| Compound | Space group | System | Method | Remark | Isotropic component of the ¹⁷⁷Hf hyperfine tensor [MHz] | Axial hyperfine constant b of hafnium-177 with A∥ = a + 2b [MHz] |
|---|---|---|---|---|---|---|
| monoclinic HfO$_{2}$ | P2$_{1}$/c | (v$_{\mathrm{O}}$–Sn$_{\mathrm{Hf}}$) defect complex, charge -1, spin 1/2, on the O site with 3 Hf at a mean 2.08 Å, about C1 symmetry, nucleus: Hf with 6 O at 2.03 to 2.24 Å, 3.0 Å from the atom with the most spin | r2SCAN on HSE06 geometries | the isotropic part lacks core polarization | 53.3 | 7.30 |